Calculated properties

As32 Be7 Cd8 Si16 Sn1 (I4̄)
functional: r²SCANh
density ρ: 4.68 g/cm³
ΔE vs. competing phases: 75 meV atom⁻¹

Sr2RhZn (R3m), neutral Zn vacancy, Zn-rich
functional: r2SCAN
formation energy: 1.41 eV